{"formula": "SrMgSb", "sg": "I4/mmm, tetragonal", "case": "on the lattice of CaMgSb", "xc": "PET-OMat-S (machine-learned potential)", "remark": "without LO-TO splitting", "highest optical phonon frequency at Γ [cm⁻¹]": 250}
{"formula": "ScZrRuPt", "sg": "F-43m, cubic", "case": "+1% biaxial strain in the (001) plane", "xc": "SOGGA", "remark": "without LO-TO splitting", "highest optical phonon frequency at Γ [cm⁻¹]": 266}
{"formula": "rhombohedral elemental bismuth", "sg": "R-3m, rhombohedral", "case": "-1.5% uniaxial strain along [1-100]", "xc": "DFT-r2SCAN", "remark": "without LO-TO splitting", "highest optical phonon frequency at Γ [cm⁻¹]": 115, "experiment": "unstrained Bi (A7, R-3m): highest zone-centre phonon = 2.9 THz (A1g mode, pump-probe coherent phonon)"}
{"formula": "B5N3PAs", "sg": "Imm2, orthorhombic", "case": "at 8 GPa", "xc": "DFT-r2SCAN", "remark": "without LO-TO splitting", "highest optical phonon frequency at Γ [cm⁻¹]": 1066}